DFT results

Crystal	Case	Theory	Remark	Number of s electrons gained within the atom's sphere on introducing the defect
low-density amorphous structure of InGaZnO<sub>4</sub> at 4.75 grams per cubic centimetre	Zn atom (with a share of the trapped electrons; neighbours O at 1.87 and 1.93 Å; nearest metal In at 2.57 Å; 2.35 Å from the defect) at an O vacancy (charge 0; the missing O was bonded to 1 In, 1 Ga and 2 Zn; nearest metals Zn at 2.1 Å, Ga at 2.2 Å, In at 2.3 Å, Zn at 2.4 Å and Zn at 3.0 Å)	DFT (r2SCAN)	a learned potential made the glass	0.09
amorphous Ga2O3	Ga atom (with a share of the trapped electrons; neighbours O at 1.89, 1.91 and 1.93 Å; nearest metal Ga at 2.37 Å; 3.17 Å from the defect) at interstitial H (charge -1; as a hydroxyl; nearest metals Ga at 2.4 Å, Ga at 2.7 Å, Ga at 2.8 Å, Ga at 2.9 Å and Ga at 3.1 Å)	DFT (r2SCAN)	a learned potential made the glass; metals trap two of the electrons, and in HSE06 such forms are almost never as stable as charge +1	0.15
a-InGaZnO (In:Ga:Zn = 5:1:6)	In atom (with a share of the trapped electrons; neighbours O at 2.16, 2.23 and 2.25 Å; nearest metal Zn at 2.83 Å; 2.78 Å from the defect) at interstitial H (charge -1; as a hydroxyl; nearest metals Zn at 2.4 Å, Ga at 2.5 Å, Zn at 2.6 Å, In at 2.8 Å and In at 3.0 Å)	DFT (r2SCAN)	a learned potential made the glass; it may ionize in a larger cell; metals trap two of the electrons, and in HSE06 such forms are almost never as stable as charge +1	0.22
amorphous In-Ga-Zn oxide (In:Ga:Zn = 10:1:1)	In atom (with a share of the trapped electrons; neighbours O at 2.07, 2.17 and 2.32 Å; nearest metal Zn at 2.65 Å; 2.45 Å from the defect) at interstitial H (charge -1; as a hydroxyl; nearest metals In at 2.4 Å, In at 2.5 Å, In at 2.6 Å, In at 2.9 Å and In at 3.1 Å)	DFT (r2SCAN)	a learned potential made the glass; it may ionize in a larger cell; metals trap two of the electrons, and in HSE06 such forms are almost never as stable as charge +1	0.22
amorphous In-Zn oxide (In:Zn = 1:3)	Zn atom (with a share of the trapped electrons; neighbours O at 2.00, 2.01 and 2.28 Å; nearest metal Zn at 2.59 Å; 1.69 Å from the defect) at an O vacancy (charge 0; the missing O was bonded to 1 In and 3 Zn; nearest metals Zn at 1.7 Å, Zn at 1.9 Å, In at 2.2 Å, Zn at 2.4 Å and Zn at 3.1 Å)	DFT (r2SCAN)	a learned potential made the glass; it may ionize in a larger cell	0.09
a-InGaZnO (In:Ga:Zn = 2:1:2)	Zn atom (with a share of the trapped electrons; neighbours O at 1.97, 1.99 and 2.43 Å; nearest metal Zn at 2.42 Å; 3.52 Å from the defect) at interstitial H (charge -1; as a hydroxyl; nearest metals Zn at 2.6 Å, In at 2.7 Å, In at 2.7 Å, In at 2.8 Å and Zn at 3.0 Å)	DFT (r2SCAN)	a learned potential made the glass; metals trap two of the electrons, and in HSE06 such forms are almost never as stable as charge +1; includes a lasting rearrangement of the glass	0.12
a-InGaZnO (In:Ga:Zn = 4:2:3)	In atom (with a share of the trapped electrons; neighbours O at 2.07, 2.16, 2.19 and 2.23 Å; nearest metal In at 2.94 Å; 2.0 Å from the defect) at an O vacancy (charge 0; the missing O was bonded to 3 In; nearest metals In at 1.6 Å, In at 2.0 Å, In at 2.2 Å, Ga at 3.0 Å and Zn at 3.2 Å)	DFT (r2SCAN)	a learned potential made the glass	0.05
a-InGaZnO (In:Ga:Zn = 3:1:2)	Ga atom (with a share of the trapped electrons; neighbours O at 1.86, 1.87 and 1.90 Å; nearest metal In at 2.57 Å; 1.85 Å from the defect) at an O vacancy holding one H (charge -1; as H on metal; the missing O was bonded to 2 In, 1 Ga and 1 Zn; nearest metals Ga at 1.9 Å, Zn at 1.9 Å, In at 2.1 Å, In at 2.3 Å and In at 3.7 Å)	DFT (r2SCAN)	a learned potential made the glass; metals trap two of the electrons, and in HSE06 such forms are almost never as stable as charge +1	0.07